Calculated properties

Q: What does GGA-PBEsol give for iridium rhenium oxide (Ir$_2$ReO$_6$) [P4$_2$/mnm]?
A: The density is 11.56 g/cm³, the energy above competing phases is 131 meV/atom and the states at Fermi level is 0.45 per eV per atom.

Q: What does r²SCAN give for tetragonal Ag2MoPd [No. 129]?
A: The volume is 16 Å³ per atom.

Q: What does HSEsol give for elpasolite cesium silver indium chloride?
A: The net moment is 0.0 μB per atom.

Q: What does r2SCAN+rVV10 give for Zr$_4$CoPd$_4$Sn$_4$ intermetallic [P$\bar{4}$3m]?
A: The net moment is 0.0 μB per atom.

Task: estimate the r²SCAN result for V$_2$CrAl intermetallic [F$\bar{4}$3m].
Answer: bulk modulus 118 GPa

Task: estimate the r²SCAN result for V$_{11}$Mn$_8$Al$_5$ intermetallic [C2/m].
Answer: density 5.75 g/cm³, cohesive energy 4.24 eV/atom and states at Fermi level 0.47 per eV per atom

Task: estimate the r2SCAN+U result for AsCa$_3$F$_5$Mn [P6$_3$mc].
Answer: volume 16 Å³ per atom

Task: estimate the r²SCAN result for Sr2LaScO5 [P4/mmm].
Answer: volume 16 Å³ per atom

Q: What does r²SCAN give for lanthanum yttrium molybdenum nitride (LaYMo$_2$N$_6$) [C2/c]?
A: The volume is 16 Å³ per atom.

Q: What does r²SCAN give for scandium zirconium nitride (ScZrN) [I$\bar{4}$m2]?
A: The density is 5.13 g/cm³, the energy above competing phases is 87 meV/atom, the cohesive energy is 6.21 eV/atom and the states at Fermi level is 0.70 per eV per atom.

Task: estimate the r²SCAN result for a (110)-oriented surface of niobium vanadium nitride (Nb$_5$V$_2$N$_8$) [Cmcm].
Answer: surface energy 2.2 J/m²

Task: estimate the r2SCAN+rVV10 result for CuNbSbSi [Pmmn].
Answer: volume 16 Å³ per atom